Simulation summary

Crystal	System	Functional	Remark	Vertical level above valence band of Si (charge +1 to 0) [eV]	Relaxation energy after the vertical transition (charge +1 to 0) [eV]	Vertical level above valence band of Si (charge 0 to +1) [eV]	Relaxation energy after the vertical transition (charge 0 to +1) [eV]	Mass-weighted displacement ΔQ between the charge states (+1/0) [amu^½ Å]
Si(110)/SiO2 system	Si dangling bond (backed by three Si, a centre of the Pb family) near the interface, distance from interface 1 into the Si: 1.0 Å	DFT-HSE06	one site in one model; this method failed its lab check	0.34	0.26	-0.11	0.18	2.3